Calculated properties

[DFT (PBEsol)] orthorhombic Sr2P2O5 in Immm, in the unit cell of Sr2B2O5: density of states within about 0.2 eV of the Fermi energy = 0.338 states/eV per atom
[BEEF-vdW] tetragonal intermetallic MgRePd6 in I4mm: density of states within about 0.2 eV of the Fermi energy = 0.828 states/eV per atom
[WC] tetragonal Sc4ZrN5 (scandium zirconium nitride) in I4/m, +1% (100) biaxial strain: density of states within about 0.2 eV of the Fermi energy = 0.148 states/eV per atom
[rSCAN] cubic Pt7Sb (platinum antimonide) in Fm-3m: density of states within about 0.2 eV of the Fermi energy = 1.050 states/eV per atom
[OFR2] TaSn in I4/mmm: density of states within about 0.2 eV of the Fermi energy = 0.770 states/eV per atom, avg. Fermi velocity vF = 3.803 10⁵ m/s
[r2SCAN-L] monoclinic BaAg2PbSSe3 in Cm, in the unit cell of BaAg2GeSSe3: density of states within about 0.2 eV of the Fermi energy = 0.578 states/eV per atom
[SG4] trigonal Ba2NiCu3Si2 (barium nickel copper silicide) in P3m1: density of states within about 0.2 eV of the Fermi energy = 0.418 states/eV per atom
[DFT (r2SCAN)] tetragonal SnZn4Se5 (tin zinc selenide) in I4/mmm: density of states within about 0.2 eV of the Fermi energy = 0.178 states/eV per atom